First-principles data

Crystal & Symmetry & Functional & Magnetic moment per atom [Bohr magnetons per atom] \\
\hline
tetragonal europium rhodium phosphide (EuRh$_{2}$P$_{2}$) & I4/mmm & r²SCAN & 0.00 \\
ScZrZnAl & P4mm & r²SCAN & 0.02 \\
K2NiF4-type Sr$_{2}$CrO$_{4}$ & - & r2SCAN+U & 0.00 \\
triclinic KPuGe$_{2}$Br$_{8}$ & P$\bar{1}$ & r2SCAN+rVV10 & 0.42 \\
tetragonal Na$_{2}$NpGeO$_{6}$ & P4$_{2}$/m & r2SCAN+U & 0.10 \\
rhombohedral Sc$_{4}$Co$_{2}$IrCu intermetallic & R$\bar{3}$m & r²SCAN & 0.00 \\
TiNi4Pt7 & P-1 & r²SCAN & 0.37 \\
orthorhombic chromium iridium telluride (CrIrTe) & Amm2 & r2SCAN+rVV10 & 0.10 \\
tetragonal La$_{2}$YMgFe intermetallic & P4/mmm & r²SCAN & 0.00 \\
orthorhombic Fe$_{3}$RhPd$_{2}$ intermetallic & Cmmm & r²SCAN & 1.88 \\
orthorhombic Sc$_{3}$CuAl intermetallic & Cmcm & r²SCAN & 0.30 \\
monoclinic barium copper molybdenum fluoride (Ba$_{2}$CuMo$_{2}$F$_{14}$) & C2/c & r2SCAN+U & 0.16 \\
orthorhombic manganese iron phosphide (MnFe$_{3}$P$_{2}$) & Pmc2$_{1}$ & r²SCAN & 1.18 \\
tetragonal lithium cobalt aluminum fluoride (LiCoAlF$_{6}$) & P4$_{2}$nm & r2SCAN+U & 0.00 \\
monoclinic potassium lithium uranium sulfide (K$_{2}$LiU$_{2}$S$_{6}$) & C2/m & r2SCAN+rVV10 & 0.27 \\
TaCoGa2 & P4/mmm & r²SCAN & 0.00 \\
NaCoCrSe3 & P21/m & r²SCAN & 0.01 \\
CsGdZnTeSe2 & Cmcm & r2SCAN+rVV10 & 0.00 \\
triclinic Na$_{4}$Al$_{3}$Cr(P$_{2}$O$_{7}$)$_{4}$ & P1 & r2SCAN+U & 0.07 \\
CsK2PuCl6 & R3 & r2SCAN+U & 0.50 \\
orthorhombic yttrium copper phosphide (Y$_{2}$CuP) & Amm2 & r²SCAN & 0.23 \\
cubic chromium cobalt nitride (Cr$_{3}$Co$_{2}$N) & P4$_{1}$32 & r²SCAN & 0.85 \\
tetragonal scandium manganese copper carbide (Sc$_{2}$MnCuC) & P4/mmm & r²SCAN & 0.00 \\
Na2MgCo3O8 & C2/m & r2SCAN+U & 0.07 \\